Computed values

Ga₃Y₁₀As₃ (P6̄2m)
functional: MACE-MPA-0 (machine-learned potential)
bulk modulus: 61 GPa

Hg₅CdMg₂S₈ (I4̄2m)
functional: PET-MAD-S 1.6 (machine-learned potential)
bulk modulus: 56 GPa

HgMgO₂ (C2/c)
functional: DFT-PBEsol
bulk modulus: 99 GPa

α-iron(II) molybdate
functional: SevenNet-0 (machine-learned potential)
bulk modulus: 102 GPa

NiCo₂AgF₈ (Cmmm)
functional: DFT-PBEsol
remark: not the ground state
bulk modulus: 106 GPa

Zn₄RhCo₇B₄ (P1)
functional: PET-OMat-S (machine-learned potential)
bulk modulus: 182 GPa

WMoAgLaO₈ (I4̄)
functional: PET-OMat-S (machine-learned potential)
bulk modulus: 69 GPa

Sr2V2O7 (C2/m)
functional: CHGNet 0.3.0 (machine-learned potential)
bulk modulus: 53 GPa

Y₂TeS (R3m)
functional: MACE-MPA-0 (machine-learned potential)
bulk modulus: 76 GPa

GaAlW₂Se₈ (Cm)
functional: DFT-PBEsol
bulk modulus: 66 GPa

Hf₂MgC (R3̄m)
functional: SevenNet-0 (machine-learned potential)
bulk modulus: 90 GPa

Al₄CuAg₂ (Imm2)
functional: EAM (force field)
bulk modulus: 110 GPa